Computed values

A15 niobium stannide, In$_{\mathrm{Nb}}$ center, 1/24 substitution / r2SCAN meta-GGA / N(E) within ~0.4 eV of E$_F$: 0.871 states/eV per atom
B1 scandium monosulphide / TPSS / N(E) within ~0.4 eV of E$_F$: 0.544 states/eV per atom
C$_{25}$Mo$_{13}$SiTi$_{13}$ in R3 / r2SCAN meta-GGA / N(E) within ~0.4 eV of E$_F$: 0.103 states/eV per atom
Ni$_6$Pd$_2$SbSn$_3$ in Pmm2 / r2SCAN meta-GGA / N(E) within ~0.4 eV of E$_F$: 0.616 states/eV per atom / VRH shear modulus G: 43.73 GPa / polycrystalline Young's modulus (Hill): 118.8 GPa / Poisson's ratio ν$_H$ in the Hill approximation: 0.359 / longitudinal acoustic velocity (polycrystalline average): 4.699 km/s / v$_t$ (polycrystal): 2.206 km/s